Simulation summary

- Al1 Cu2 In1 Pt2 Ti2 [P-4m2], niobium atom occupying a titanium lattice site (14-fold site), 1 in every 8 substituted: HISS electronic density of states near the Fermi level (within about 0.4 eV) 0.178 states/eV per atom
- Fe2 Mn2 Ni3 [R3m], rhenium atom occupying a manganese lattice site (next to 6 Mn and 6 Ni), 25% Re-doped: DFT-r2SCAN electronic density of states near the Fermi level (within about 0.4 eV) 0.823 states/eV per atom, spin polarization P close to the Fermi level -46.82 %, total spin magnetic moment of the cell 25.84 μB, largest atomic spin magnetic moment 3.573 μB
- In1 La5 Te4 [I4/m], neutral indium interstitial, 30-atom supercell: rVV10 electronic density of states near the Fermi level (within about 0.4 eV) 0.607 states/eV per atom
- Ba3 Ni2 O6 [I4/mmm], cobalt atom occupying a nickel lattice site, 1 in every 8 substituted: DFT-r2SCAN electronic density of states near the Fermi level (within about 0.4 eV) 0.546 states/eV per atom, spin polarization P close to the Fermi level -0.62 %, total spin magnetic moment of the cell 13.05 μB, largest atomic spin magnetic moment 2.791 μB
- famatinite-type Cu3SbSe4: DFT-HSE06 electronic density of states near the Fermi level (within about 0.4 eV) 0.045 states/eV per atom
- In2 Ni1 Y6 [P-62m], lutetium atom occupying an yttrium lattice site (14-fold site), 1 in every 18 substituted: r2SCAN+SOC electronic density of states near the Fermi level (within about 0.4 eV) 1.205 states/eV per atom
- C1 Hf1 Sb1 Zr1 [P-3m1], neutral carbon interstitial, 32-atom supercell: DFT-HSE06 electronic density of states near the Fermi level (within about 0.4 eV) 0.373 states/eV per atom
- Pd1 Y1 Zn1 [P31m], scandium atom occupying an yttrium lattice site, 1 in every 9 substituted: DFT-HSE06 electronic density of states near the Fermi level (within about 0.4 eV) 0.558 states/eV per atom
- Mo1 Ta7 [Pmmm], niobium atom occupying a tantalum lattice site (site 4 of 5), 1 in every 28 substituted: r2SCAN+SOC electronic density of states near the Fermi level (within about 0.4 eV) 1.131 states/eV per atom
- As5 In7 Sb2 [Immm], neutral arsenic interstitial, 28-atom supercell: vdW-DF3-opt1 electronic density of states near the Fermi level (within about 0.4 eV) 0.408 states/eV per atom
- FeGaGe [Fddd], Sn substituting for Ge, 25% Sn: DFT (LDA) electronic density of states near the Fermi level (within about 0.4 eV) 0.586 states/eV per atom, spin polarization P close to the Fermi level -26.17 %, total spin magnetic moment of the cell 4.449 μB, largest atomic spin magnetic moment 1.240 μB
- As1 Ba4 Se2 [Cmcm]: r2SCAN+SOC electronic density of states near the Fermi level (within about 0.4 eV) 0.556 states/eV per atom
- Co23B6 [Fm-3m], Mn substituting for Co (next to 12 Co), 1 in 23: DFT-PBEsol electronic density of states near the Fermi level (within about 0.4 eV) 1.121 states/eV per atom, spin polarization P close to the Fermi level -46.48 %, total spin magnetic moment of the cell 28.75 μB, largest atomic spin magnetic moment 2.645 μB
- SrRh2Zn2 [I4/mmm], neutral Rh vacancy (4-fold site), 30-atom cell: r2SCAN+SOC electronic density of states near the Fermi level (within about 0.4 eV) 0.499 states/eV per atom
- Au1 C2 In1 Ti4 [P-6m2], lead atom occupying an indium lattice site, 1 in every 4 substituted: DFT-r2SCAN electronic density of states near the Fermi level (within about 0.4 eV) 0.556 states/eV per atom
- SnPtS3Te [P3m1], Br substituting for S (site 2 of 3), 1 in 12: DFT-HSE06 electronic density of states near the Fermi level (within about 0.4 eV) 0.278 states/eV per atom
- Ga1 Hf1 S1 [P4/nmm], neutral antisite gallium on the sulfur sublattice, 24-atom supercell: DFT-HSE06 electronic density of states near the Fermi level (within about 0.4 eV) 0.234 states/eV per atom
- Cu1 Hg2 Mg15 Rh3 [C2/m]: DFT-PBEsol electronic density of states near the Fermi level (within about 0.4 eV) 0.434 states/eV per atom, mixing energy relative to Mg5RhCu and Mg5RhHg in the P4/mmm structure 2.972 meV per atom
- Hf4IrCo3 [R-3m], neutral Co-on-Ir antisite, 32-atom cell: DFT-PBEsol electronic density of states near the Fermi level (within about 0.4 eV) 0.925 states/eV per atom, spin polarization P close to the Fermi level -7.35 %, total spin magnetic moment of the cell 9.896 μB, largest atomic spin magnetic moment 0.992 μB
- Cr4 Hf1 Mo1 [F-43m], tantalum atom occupying a hafnium lattice site, 1 in every 4 substituted: r2SCAN+SOC electronic density of states near the Fermi level (within about 0.4 eV) 1.044 states/eV per atom
- Au14CuGe [Amm2], neutral Au vacancy (site 1 of 7), 32-atom cell: DFT-HSE06 electronic density of states near the Fermi level (within about 0.4 eV) 0.282 states/eV per atom
- C2 Ru1 [Pmmn]: vdW-DF3-opt1 electronic density of states near the Fermi level (within about 0.4 eV) 0.575 states/eV per atom
- Ga4 Li1 Mg1 Rh8 Zn2 [I4/mmm]: optPBE-vdW electronic density of states near the Fermi level (within about 0.4 eV) 0.405 states/eV per atom
- Mg2Tl [P31m]: r2SCAN-L electronic density of states near the Fermi level (within about 0.4 eV) 0.365 states/eV per atom
- B1 La2 Pd1 Pt6 [R-3m], nickel atom occupying a platinum lattice site, 1 in every 24 substituted: DFT-PBEsol electronic density of states near the Fermi level (within about 0.4 eV) 0.510 states/eV per atom
- B2 La3 N4 [Immm], oxygen atom occupying a nitrogen lattice site, 1 in every 16 substituted: DFT-r2SCAN electronic density of states near the Fermi level (within about 0.4 eV) 0.137 states/eV per atom
- S5 Se1 Ta1 W2 [Cm]: optB88-vdW electronic density of states near the Fermi level (within about 0.4 eV) 0.388 states/eV per atom
- Ga3 La2 Pd1 Zn4 [P-4m2], neutral zinc interstitial, 30-atom supercell: BEEF-vdW electronic density of states near the Fermi level (within about 0.4 eV) 0.436 states/eV per atom
- Rh2 Si1 [Pnma]: DFT-HSE06 electronic density of states near the Fermi level (within about 0.4 eV) 0.477 states/eV per atom
- Fe1 Ni5 Pd1 Pt1 [Amm2], gallium atom occupying a platinum lattice site, 1 in every 4 substituted: DFT-r2SCAN electronic density of states near the Fermi level (within about 0.4 eV) 0.856 states/eV per atom, total spin magnetic moment of the cell 28.99 μB, largest atomic spin magnetic moment 3.306 μB
- CmCdO2 [P4/mmm]: DFT-HSE06 (remark: doubtful) electronic density of states near the Fermi level (within about 0.4 eV) 0.243 states/eV per atom, spin polarization P close to the Fermi level 3.15 %
- PtAuCu6 [P4/mmm]: DFT-HSE06 electronic density of states near the Fermi level (within about 0.4 eV) 0.177 states/eV per atom